Computed values

* Bi6O8Se (R-3), cell parameters taken from Bi6O8S: evGW0@r2SCAN computed smallest direct gap 2.951 eV, median energy of the optical transitions 5.887 eV
* Ag3CuSe2 (Ibam): DFT-r2SCAN volume 20.4 Å³ per atom
* aluminum tin oxide AlSnO3 (P-31m): AM05 hole mass (harmonic mean over directions) 0.493 m_e
* rubidium potassium mercury antimonide Rb3K2HgSb2 (R-3m): DFT-HSE06 computed band gap 0.00 eV
* sulfur (S) (P3221), under 1.5 GPa: PBEsol+D3(BJ) electron effective mass 0.60 electron masses
* ordered Mg0.125Hg0.5Zn0.375Se (P3m1): PET-MAD-S 1.6 (machine-learned potential) volume 26.6 Å³ per atom
* C6H16ClIN2Zn (C2/c), under 1 GPa: rVV10 lowest optical phonon at the zone centre (negative if imaginary) 24.29 cm⁻¹
* MnH2 (I4/mmm): PBEsol+DMFT (remark: not the ground state) largest lasting moment of a d shell in the paramagnet 1.887 μB, largest instantaneous moment of a d shell 2.563 μB, mass enhancement of the quasiparticles 4.364